{"compound": "Hf2CoSn", "space_group": "P21/m", "method": "PBEsol", "remark": "without LO-TO splitting", "highest zone-center phonon [cm-1]": 224}
{"compound": "6R-tantalum diselenide", "system": "La-for-Ta substitution (La_Ta) (site 1 of 2), 1 in every 8 substituted", "method": "mBEEF", "remark": "doubtful: the cells may differ in a second way, such as a distortion that only some of them made, so their differences needn't come from the stated change", "density of states within about 0.4 eV of the Fermi level [states/eV per atom]": 0.455}
{"compound": "(100) PbSn₂Te₃ surface", "space_group": "No. 71", "system": "d_slab = 11.2 Å", "method": "N12", "remark": "doubtful: it includes the strain energy of another functional's geometry", "surface energy [J/m2]": 0.2}
{"compound": "Ga₃Ni₄Sc₄Si", "space_group": "No. 10", "method": "r2SCAN", "formation energy [eV/atom]": -0.7}
{"compound": "CaPd12Sn3", "space_group": "P4/mmm", "system": "Au substituting for Pd (site 2 of 5), 4.17% Au", "method": "HSE06", "density of states within about 0.4 eV of the Fermi level [states/eV per atom]": 0.217}
{"compound": "CoCu₂Ni₃", "space_group": "No. 31", "method": "HSE03", "density of states within about 0.4 eV of the Fermi level [states/eV per atom]": 0.339, "spin polarisation near the Fermi level [%]": -27.06, "largest spin moment on one atom [μB]": 2.156}
{"compound": "IrRh₂Sc₃Sn₃", "space_group": "No. 189", "method": "r2SCAN", "density of states within about 0.2 eV of the Fermi level [states/eV per atom]": 0.617}
{"compound": "(001) AsBaCu surface", "space_group": "No. 198", "system": "d_slab = 16.5 Å", "method": "HSE06", "surface energy [J/m2]": 0.6}
{"compound": "CaNaO₄V", "space_group": "No. 63", "system": "Mo-for-vanadium substitution (Mo_V), 1 in every 4 substituted", "method": "r2SCAN", "substitution energy [eV]": 3.1}
{"compound": "MgCd3Se4", "space_group": "P3m1", "system": "neutral Mg vacancy, 32-atom cell, from the pure elements", "method": "HSE06", "remark": "doubtful: it includes the strain energy of another functional's geometry", "formation energy [eV]": 5.4}
{"compound": "P₂SSbSc₄", "space_group": "No. 65", "method": "LDA", "density of states within about 0.4 eV of the Fermi level [states/eV per atom]": 0.307}
{"compound": "Al₃IrY₂", "space_group": "No. 194", "system": "La-for-Y substitution (La_Y), 1 in every 12 substituted", "method": "MS-B86bl", "density of states within about 0.4 eV of the Fermi level [states/eV per atom]": 0.531}
{"compound": "Cu8In", "space_group": "I4/mmm", "method": "HSE03", "calculated band gap [eV]": 0.0}
{"compound": "In3Ga5As8", "space_group": "Fmm2", "system": "neutral Ga-on-In antisite (site 2 of 2), 32-atom cell, from the pure elements", "method": "PBEsol", "formation energy [eV]": -0.2}
{"compound": "Mo₂V₇W₂", "space_group": "No. 12", "method": "PBEsol", "bulk modulus [GPa]": 234}
{"compound": "Cl₆CsTc", "space_group": "No. 166", "system": "Ba-for-Cs substitution (Ba_Cs), 1 in every 4 substituted", "method": "optPBE-vdW", "remark": "doubtful: the average over energy may be far from the value at the Fermi level itself, and can even change the other way", "density of states within about 0.4 eV of the Fermi level [states/eV per atom]": 0.906}
{"compound": "PtAgCu2", "space_group": "R-3m", "system": "Co substituting for Pt, 12.5% Co", "method": "r2SCAN", "lattice constant a [Å]": 2.731, "lattice constant c [Å]": 51.69, "mean distance from the doped site to its 12 nearest neighbours [Å]": 2.658, "change in volume per atom [%]": -0.839}
{"compound": "Ir₅MoV₄", "space_group": "No. 123", "method": "PBEsol", "bulk modulus [GPa]": 309}
{"compound": "A15 AuNb₃", "system": "Ca-for-Nb substitution (Ca_Nb), 1 in every 24 substituted", "method": "r2SCAN+SOC", "remark": "doubtful: it includes the strain energy of another functional's geometry", "substitution energy [eV]": 1.3}
{"compound": "perovskite H₃LiNi", "system": "neutral B interstitial defect (Bᵢ), 40-atom cell, chemical potentials of the pure elements", "method": "PBEsol", "remark": "doubtful", "formation energy [eV]": 2.7}
{"compound": "SmScSi", "space_group": "I4/mmm", "system": "(100) surface, 8.5 Å film", "method": "PBEsol", "magnetic moment [μB/atom]": 2.1}
{"compound": "Ba₃Cu₄O₆Sr", "space_group": "No. 1", "method": "HSE06", "mean distance from Sr to its 3 nearest neighbours [Å]": 2.450}
{"compound": "CsMgNaO₂", "space_group": "No. 15", "method": "MACE-MPA-0 (machine-learned potential)", "bulk modulus [GPa]": 44}
{"compound": "TaSi6C7", "space_group": "R3m", "method": "PET-OMAD-S (machine-learned potential)", "formation energy [eV/atom]": -0.2}